Calculated properties

C vacancy (V_C) near the SiO2/4H-SiC(1-100) interface, in 4H-SiC, 2.0 Å from interface 1, site coordinated by 4 Si by DFT (r2SCAN) (remark: one site in one model; shallow levels aren't counted; the defect moves or rebonds away from this site; includes a wider rearrangement of the stack) -> stable charge with the Fermi level at the VBM of 4H-SiC 2 e, stable charge with the Fermi level at the CBM of 4H-SiC -2 e